YZr2N3 [P-3m1] / PBEsol / elastic modulus C33 422.8 GPa / elastic modulus C44 176.9 GPa / orientationally averaged unscreened plasma frequency 6.316 eV / intraband plasma energy for polarisation parallel to the basal plane 6.593 eV / free-carrier plasma energy in the c direction 5.723 eV / ρ_0λ averaged over transport directions 10.62 10⁻¹⁶ Ω m²
VTa2N3 [R32] / HSE06 / elastic modulus C33 938.0 GPa / elastic modulus C44 263.3 GPa / Poisson's ratio from the Hill-averaged bulk and shear moduli 0.208 / aggregate compressional wave velocity V_P 7.580 km/s / transverse acoustic velocity v_T in polycrystalline form 4.603 km/s / Debye temperature (elastic) 703.6 K